Task: estimate the r2SCAN+rVV10 result for the reaction B-N + HBr → B-Br + H-N of one molecule with one B-N bond in a-SiBCN containing 8 at.% H (Si₂₈B₂₄N₅₄C₈H₁₀ cell) (at a 1.43 Å bond chosen as representative, where the B under attack is bound to 2 N and 1 C and the departing N to 2 B and 1 Si, that N having back bonds at 107° and 120° to the bond) (remark: the glass is a bond-switching model; this glass's gap and easiest reactions may be those of defects; the highest of 2 saddles; the attacked bond doesn't fully break).
Answer: zero-point correction to the transition-state energy (relative to the free gas and the empty glass) 0.02 eV

Q: What does r2SCAN+rVV10 give for the reaction B-N + HBr → B-Br + H-N of one molecule with one B-N bond in a-BN with sp² hybridization (scission of a representative 1.48 Å bond, with 3 N around the attacked boron and 3 B around the leaving nitrogen, whose other bonds lie 105° and 108° from it) (remark: the glass is a bond-switching model; the highest of 3 saddles; rough, as the saddle's unstable mode wasn't resolved)?
A: The zero-point correction to the transition-state energy (relative to the free gas and the empty glass) is 0.13 eV.

Q: What does r2SCAN+rVV10 give for the reaction O-H* + InMe3 → O-InMe2* + CH4 (first ligand exchange) on hydroxylated wurtzite ZnO(10-10) with 3.0 terminal OH, 3.0 bridging OH and 3.0 H₂O per nm² (in-plane supercell area 1.34 nm²)?
A: The zero-point correction to the transition-state energy (relative to the separated reactants) is -0.06 eV and the zero-point correction to the reaction energy (from the separated reactants to the separated products) is 0.02 eV.

Q: What does r2SCAN+rVV10 give for the reaction Al-O + NH3 → Al-NH2 + H-O of one molecule with one Al-O bond in amorphous LaAlO3 (at one 1.81 Å bond picked as typical, with the attacked Al bonded to 4 O, and the leaving O to 2 Al and 2 La at angles of 94°, 97° and 158° to the bond) (remark: a learned potential made the glass; other bonds change too; rough, as the saddle's unstable mode wasn't resolved; the attacked bond doesn't fully break)?
A: The zero-point correction to the transition-state energy (relative to the free gas and the empty glass) is 0.09 eV.

Task: estimate the r2SCAN+rVV10 result for the etch step (*N)2(*NH)Si(SH) + HF(g) + H2O(g) → (*N)2SiF(SH) + *NH2 + H2O(g) (HF breaking the Si-N back bond (to *NH), with H2O as the proton's relay) on β-Si3N4(0001) with 6.0 NH2 and 6.0 NH per nm² (1.50 nm² cell).
Answer: zero-point correction to the transition-state energy (relative to the separated reactants) 0.23 eV

Q: What does r2SCAN+rVV10 give for the etch step *Sn + *OH + HCl(g) + H2O(g) → *Sn-Cl + H2O(g) + H2O(g) (HCl turning OH into H2O, with H2O as the proton's relay) on hydroxylated rutile SnO2(110), with 4.7 terminal OH and 4.7 bridging OH per nm² (A_cell = 1.29 nm²) (remark: sensitive to the slab's thickness)?
A: The zero-point correction to the transition-state energy (relative to the separated reactants) is 0.23 eV, the zero-point correction to the co-adsorption energy of both molecules before reaction is 0.17 eV and the zero-point correction to the reaction energy (from the separated reactants to the separated products) is 0.04 eV.

Task: estimate the r2SCAN+rVV10 result for the reaction Si-O + NH3 → Si-NH2 + H-O of one molecule with one Si-O bond in Hf₂Si₂O₅N₂ glass (single Si–O bond (1.61 Å) selected for a low-lying transition state, with the Si under attack coordinated by 3 O + 1 N and the leaving O coordinated by 1 Si + 1 Hf, angle to the bond 166°) (remark: a learned potential made the glass; other bonds change too; the highest of 2 saddles; the attacked bond doesn't fully break; a higher saddle may lie on the way).
Answer: zero-point correction to the transition-state energy (relative to the free gas and the empty glass) 0.08 eV

Task: estimate the r2SCAN+rVV10 result for the reaction Zr-O + H2 → Zr-H + H-O of one molecule with one Zr-O bond in Zr₂Al₂O₇ glass (for one 2.12 Å bond chosen for a low-energy transition state, attacked Zr bonded to 6 O, leaving O bonded to 2 Al and 1 Zr at 108° and 130° to that bond) (remark: a learned potential made the glass; rough, as the saddle's unstable mode wasn't resolved; the attacked bond doesn't fully break).
Answer: zero-point correction to the transition-state energy (relative to the free gas and the empty glass) 0.12 eV

Q: What does r2SCAN+rVV10 give for the reaction Ti-O + CH3OH → Ti-OCH3 + H-O of one molecule with one Ti-O bond in amorphous TiO2 (at one 1.93 Å bond picked for a low product, with the attacked Ti bonded to 5 O, and the leaving O to 2 Ti at an angle of 155° to the bond) (remark: a learned potential made the glass; other bonds change too; the attacked bond doesn't fully break; includes a lasting rearrangement of the glass)?
A: The zero-point correction to the transition-state energy (relative to the free gas and the empty glass) is -0.01 eV and the zero-point correction to the reaction energy (from the free gas and the empty glass) is 0.09 eV.

Task: estimate the r2SCAN+rVV10 result for the reaction Ge-Se + NH3 → Ge-NH2 + H-Se of one molecule with one Ge-Se bond in amorphous GeSe2 (at one 2.35 Å bond picked as typical, with the attacked Ge bonded to 4 Se, and the leaving Se to 2 Ge at an angle of 107° to the bond) (remark: a learned potential made the glass; the highest of 2 saddles).
Answer: zero-point correction to the transition-state energy (relative to the free gas and the empty glass) -0.05 eV

Q: What does r2SCAN+rVV10 give for the reaction As-Se + HF → As-F + H-Se of one molecule with one As-Se bond in As₂Se₃ glass (for one representative 2.41 Å As–Se bond, attacked As coordinated by 3 Se, leaving Se by 2 As, As–Se–As angle 94°) (remark: a learned potential made the glass; the highest of 2 saddles)?
A: The zero-point correction to the transition-state energy (relative to the free gas and the empty glass) is -0.02 eV.

Task: estimate the r2SCAN+rVV10 result for the reaction Mg-O + H2 → Mg-H + H-O of one molecule with one Mg-O bond in MgSiO₃ glass (at one 2.01 Å bond chosen for a low-lying TS, where the attacked Mg has 4 O neighbors and the leaving O has 1 Si and 3 Mg, at 88°, 91° and 122° to the bond) (remark: a learned potential made the glass; other bonds change too; rough, as the saddle's unstable mode wasn't resolved; includes a lasting rearrangement of the glass; a higher saddle may lie on the way).
Answer: zero-point correction to the transition-state energy (relative to the free gas and the empty glass) 0.21 eV